With r2SCAN, we obtain for Ca3Mg2Ga4 (space group C2/m, No. 12) a states at the Fermi level per eV per atom of its element (Ca 3d) of 0.35, a states at the Fermi level per eV per atom of its element (Ga 4s) of 0.024 and a states at the Fermi level per eV per atom of its element (Ga 4p) of 0.50.
With r2SCAN, we obtain for Mn4Pd5Ag (space group Pmmm) a plasma frequency of 3.23 eV, a rms Fermi velocity of 6.05 ×10⁵ m/s, a resistivity times mean free path of 31.2 ×10⁻¹⁶ Ω m², a lowest plasma frequency of 2.83 eV, a highest plasma frequency of 3.78 eV and a resistivity times mean free path along best axis of 25.1 ×10⁻¹⁶ Ω m².
With r2SCAN, we obtain for Sc3NiPt2 (space group P-3m1) an electrons per atom (filled shells, Sc 3d) of 1.8, a band centre from the Fermi level (filled shells, Sc 3d) of -2.81 eV, an electrons per atom (filled shells, Ni 3d) of 8.9, a band centre from the Fermi level (filled shells, Ni 3d) of -1.82 eV, an electrons per atom (filled shells, Pt 5d) of 9.0 and a band centre from the Fermi level (filled shells, Pt 5d) of -4.01 eV.
Calculations on Tl2Mn2InSe6 (space group C2/m, No. 12) with r²SCAN+rVV10 yield a band centre from the Fermi level (filled shells, In 5s) of -6.40 eV, an electrons per atom (filled shells, In 5p) of 1.6, an electrons per atom (filled shells, Se 4p) of 4.6 and a band centre from the Fermi level (filled shells, Se 4p) of -2.92 eV.